DFT results

Pnma GdAlO3(110) on R-3c LaAlO3(0001), fit 3
functional: r²SCAN+rVV10 with HSE06 band edges
remark: 4f levels left out
valence-band edge of GdAlO$_{3}$ above that of LaAlO$_{3}$: -0.208 eV
conduction-band edge of GdAlO$_{3}$ above that of LaAlO$_{3}$: 1.39 eV

Y$_{3}$Pa$_{4}$C$_{10}$ (yttrium protactinium carbide) (space group I4/mmm, no. 139)
functional: r²SCAN
epitaxial strain on diamond(001) (best symmetry-preserving lattice match): 1.0 %
misfit strain for the best simple symmetry-preserving match to diamond(001): 1.0 %
epitaxial strain on diamond(001) (best simple lattice match): 1.0 %

Fm-3m NaF(100) on Pmc21 ScAlN2(010) [wurtzite (10-10)]
functional: r²SCAN+rVV10 with HSE06 band edges
valence-band edge of NaF above that of ScAlN$_{2}$: -5.17 eV
conduction-band edge of NaF above that of ScAlN$_{2}$: -0.544 eV

BaF$_{2}$(110)/cubic LaAlO$_{3}$(110) interface, coincidence cell 2
functional: r²SCAN+rVV10
work per unit area to separate the interface into two free surfaces: 0.876 J/m2
shortest nearest-neighbour distance across the interface: 1.86 Å
interface dipole Δ: -1.93 eV

ZnF$_{2}$(100) on ZnPtF$_{6}$(01-12), coincidence cell 2
functional: r²SCAN+rVV10 with HSE06 band edges
valence-band edge of ZnF$_{2}$ above that of ZnPtF$_{6}$: -1.14 eV
conduction-band edge of ZnF$_{2}$ above that of ZnPtF$_{6}$: 0.749 eV

Ge/GeSn (12.5% Sn) on Si$_{0.25}$Ge$_{0.75}$(110)
functional: HSE06 + spin-orbit coupling
conduction-band edge of Ge$_{0.875}$Sn$_{0.125}$ above that of Ge: -0.229 eV
valence-band edge of Ge above that of Ge$_{0.875}$Sn$_{0.125}$: -0.275 eV
theoretical band gap of Ge: 0.646 eV
theoretical band gap of Ge$_{0.875}$Sn$_{0.125}$: 0.142 eV

C1 Cr2 Ni2 Se2 Si6 Th4 (space group I4/mmm, no. 139)
functional: r²SCAN
remark: the magnetic order is undecided
maximum local moment m$_{max}$: 1.50 μ_B
magnetic polarization J: 0.12 T
magnitude of the spin polarisation P at the Fermi energy: 26 %
FM stabilisation energy against the most favourable competing order: 1 meV per magnetic atom

P63/mmc La(0001) on P42/mnm GeO2(110)
functional: r²SCAN+rVV10
shortest nearest-neighbour distance across the interface: 2.37 Å
interface dipole Δ: -2.51 eV

MgTi$_{2}$O$_{5}$(001)/MoO$_{3}$(100) interface
functional: r²SCAN+rVV10
work per unit area to separate the interface into two free surfaces: 0.308 J/m2
shortest nearest-neighbour distance across the interface: 2.16 Å
interface dipole Δ: -0.935 eV

F-43m ZnS(110) on I4/mmm Bi2O2Se(103)
functional: r²SCAN+rVV10
work per unit area to separate the interface into two free surfaces: 0.611 J/m2
shortest nearest-neighbour distance across the interface: 1.97 Å
interface dipole Δ: 0.744 eV

AuPb–Al$_{2}$O$_{3}$ interface
functional: r²SCAN with HSE06 band edges
remark: a learned potential made the glass; doubtful
barrier height Φ$_{Bp}$: 4.33 eV

CdTe/Zn$_{0.375}$Cd$_{0.5625}$Mg$_{0.0625}$Te on CdTe(110)
functional: HSE06 + spin-orbit coupling
conduction-band edge of Zn$_{0.375}$Cd$_{0.5625}$Mg$_{0.0625}$Te above that of CdTe: 0.0445 eV
valence-band edge of CdTe above that of Zn$_{0.375}$Cd$_{0.5625}$Mg$_{0.0625}$Te: -0.0299 eV
theoretical band gap of CdTe: 1.27 eV
theoretical band gap of Zn$_{0.375}$Cd$_{0.5625}$Mg$_{0.0625}$Te: 1.28 eV

cubic TaN(100)/CaO(100) interface
functional: r²SCAN+rVV10
shortest nearest-neighbour distance across the interface: 2.10 Å
interface dipole Δ: 1.76 eV

CdCl$_{2}$(0001) on orthorhombic BaTiO$_{3}$(100)
functional: r²SCAN+rVV10 with HSE06 band edges
valence-band edge of CdCl$_{2}$ above that of BaTiO$_{3}$: -1.62 eV
conduction-band edge of CdCl$_{2}$ above that of BaTiO$_{3}$: -0.277 eV

Ir(110)/NiS(02-21) interface
functional: r²SCAN+rVV10
work per unit area to separate the interface into two free surfaces: 3.23 J/m2
shortest nearest-neighbour distance across the interface: 2.24 Å
ΔΦ (Ir relative to NiS): -0.404 eV

InN(11-20)/PbZrO$_{3}$(001) interface
functional: r²SCAN+rVV10
work per unit area to separate the interface into two free surfaces: 2.44 J/m2
shortest nearest-neighbour distance across the interface: 2.16 Å
interface dipole Δ: 0.699 eV

In deposited on GaP(001)
functional: r²SCAN with HSE06 band edges
remark: this method failed a lab check: a barrier's change between two contacts on one III–V crystal; this method failed a lab check: a barrier's change between two nitrides or other such compounds on Si or Ge
barrier height Φ$_{Bn}$: 1.48 eV
barrier height Φ$_{Bp}$: 0.755 eV
experimental value: In on GaP: Schottky barrier for holes = 1.04 eV ((110) face, laterally homogeneous, image-force corrected, I/V)

Lu2Hf4Ga3C3 (space group Cmcm)
functional: r²SCAN
calculated density: 10.74 g/cc
energy relative to the most stable decomposition products: 76 meV/atom
E$_{coh}$ per atom: 6.27 eV/atom
Fermi-level density of states: 0.28 per eV per atom

Fm-3m MgO(100) on F-43m CuCl(110)
functional: r²SCAN+rVV10
work per unit area to separate the interface into two free surfaces: 0.247 J/m2
shortest nearest-neighbour distance across the interface: 2.86 Å
interface dipole Δ: 0.0443 eV

TiN on AlP(001)
functional: r²SCAN
interfacial energy: 1.96 J/m2

CsF(110) on ferroelectric orthorhombic ZrO$_{2}$(110)
functional: r²SCAN+rVV10 with HSE06 band edges
valence-band edge of CsF above that of ZrO$_{2}$: -1.46 eV
conduction-band edge of CsF above that of ZrO$_{2}$: 0.380 eV

NaCl(100)/CaO(100) interface
functional: r²SCAN+rVV10
work per unit area to separate the interface into two free surfaces: 0.303 J/m2
shortest nearest-neighbour distance across the interface: 2.44 Å
interface dipole Δ: 0.527 eV

R-3c LaAlO3(11-20) on P3121 Te(10-10)
functional: r²SCAN+rVV10
work per unit area to separate the interface into two free surfaces: 0.366 J/m2
shortest nearest-neighbour distance across the interface: 2.99 Å
interface dipole Δ: 0.178 eV

P63/mmc Sr(10-10) on P-62m Pd2Si(10-10), fit 2
functional: r²SCAN+rVV10
shortest nearest-neighbour distance across the interface: 2.86 Å
ΔΦ (Sr relative to Pd$_{2}$Si): -2.03 eV